Within HSE06 hybrid DFT, V_Hg× (site 3 of 3) in ordered Cd₀.₄Hg₀.₆S₀.₂Te₀.₈ (space group Cm, monoclinic) (30-atom cell) is found to have a calculated width of the largest electronic gap close to EF of 0.495 eV and a calculated gap between the highest occupied and lowest unoccupied levels of 0.000 eV.

Within MACE-MPA-0 (machine-learned potential), the (110) surface of Y2ScInN4 (space group Pmm2) (8.4 Å film) is found to have a surface energy σ of 1.87 J/m2.

A neutral Li-on-Ti antisite in 3R-LiTiS2 (space group R-3m) (52-atom cell) was studied in GGA-PBEsol, where its D(E) averaged from about 0.4 eV below to about 0.4 eV above EF equals 0.420 states/eV per atom.

Within GGA-PBEsol, Ga₂Ca₂O₅ (space group Ima2, orthorhombic) is found to have a calculated width of the largest electronic gap close to EF of 2.348 eV and a calculated gap between the highest occupied and lowest unoccupied levels of 2.348 eV.

SnPb₃S₃Se (space group R3m, rhombohedral) was studied in GGA-PBEsol, where its K0 equals 58 GPa.

Sr2GeO4 (space group I4/mmm) was studied in DFT-LDA, where its electron band mass equals 0.39 m_e.

Pd₂Co₄Fe₂Mn (space group P3m1, trigonal) was studied in GGA-PBEsol, where its D(E) averaged from about 0.4 eV below to about 0.4 eV above EF equals 1.299 states/eV per atom, its spin polarisation near the Fermi level equals -31.51 % and its largest local magnetic moment (spin contribution) equals 2.655 μB.

Within GGA-PBEsol, Bi substituting for Ti (site 2 of 3) in Ti2CrN3 (space group C2/m) (12.5% Bi) is found to have a D(E) averaged from about 0.4 eV below to about 0.4 eV above EF of 0.379 states/eV per atom, a spin polarisation near the Fermi level of -27.48 %, a total spin magnetic moment of the cell of 6.355 μB and a largest local magnetic moment (spin contribution) of 1.855 μB.

Within rVV10, Cr substituting for S (site 2 of 3) in HfS3 (space group P21/m) (1 in 24) (remark: doubtful: the moment doesn't fit the electron count, so bands are partly filled on this k-mesh) is found to have a calculated gap between the highest occupied and lowest unoccupied levels of 0.000 eV.

Within MACE-MPA-0 (machine-learned potential), Pb_Sn in InSnAuSe₃ (space group Cmcm, orthorhombic) (1 in 6) is found to have an energy of substitution of -0.18 eV.

Within TM, NiZn₅Se₈ (space group F4̄3m, cubic) (remark: doubtful: it includes the strain energy of another functional's geometry) is found to have an E_form of -0.21 eV/atom.

Within HISS, the (101̄0) facet of Al₃In₂PdY₃ (space group P6̄2m, hexagonal) (18.5 Å film) is found to have a vacuum work function of 3.63 eV.

La_Zr× in TiZrLa₂O₇ (space group Imma, orthorhombic) (44-atom cell) was studied in r2SCAN meta-GGA (remark: doubtful: the k-points may have missed a band edge, or a crossing of bands), where its calculated gap between the highest occupied and lowest unoccupied levels equals 0.080 eV.

Within r2SCAN meta-GGA, Cs2PdH4 (space group P42/mnm) is found to have a VRH shear modulus G of 4.97 GPa, a Young's modulus (Voigt–Reuss–Hill average) of 13.20 GPa, an elastic stiffness constant C11 of 21.94 GPa, an elastic stiffness constant C12 of 9.82 GPa, an elastic stiffness constant C13 of 8.58 GPa and an elastic stiffness constant C33 of 17.49 GPa.

Within DFT-LDA, Ti_V in gurimite (V₂Ba₃O₈) (1 in 4) is found to have a total spin magnetic moment of the cell of 1 μB and a largest local magnetic moment (spin contribution) of 0.332 μB.

Within r2SCAN meta-GGA, Pb_In (site 3 of 4) in Al₃In₄As₂Sb₅ (space group Cm, monoclinic) (1 in 12) (remark: doubtful) is found to have a total spin magnetic moment of the cell of 0.395 μB and a largest local magnetic moment (spin contribution) of 0.056 μB.

Within HISS, the (100) surface of Be2SnSiP4 (space group I-4) (13.1 Å film) is found to have a CBM depth below vacuum of 5.09 eV.

LiScI4 (space group C2/m) was studied in DFT-LDA, where its lowest zone-center optical phonon frequency (negative if imaginary) equals 55.46 cm-1.

Within r2SCAN meta-GGA, the (110) facet of NiSc (space group Pm3̄m, cubic) (4.4 Å film) is found to have a surface energy σ of 1.35 J/m2.

The (100) facet of Al₃B₂As₅ (space group I4̄m2, tetragonal) (5.6 Å film) was studied in DFT-LDA, where its calculated bandgap equals 0.00 eV.

NiNb₂Ge₂ (space group C2/m, monoclinic) was studied in r2SCAN meta-GGA, where its D(E) averaged from about 0.2 eV below to about 0.2 eV above EF equals 0.267 states/eV per atom.

Within PET-OMAD-S+D3(BJ) (machine-learned potential), GaAl₂S₃ (space group C2/m, monoclinic) is found to have an average volume per atom of 20.3 A^3/atom.

BaPtCu (space group P-6m2) was studied in r2SCAN+rVV10, where its D(E) averaged from about 0.4 eV below to about 0.4 eV above EF equals 0.402 states/eV per atom.

Bᵢ× in Nb₂Hf₂CN₃ (space group P2/m, monoclinic) (32-atom cell) was studied in GGA-PBEsol, where its D(E) averaged from about 0.4 eV below to about 0.4 eV above EF equals 0.315 states/eV per atom.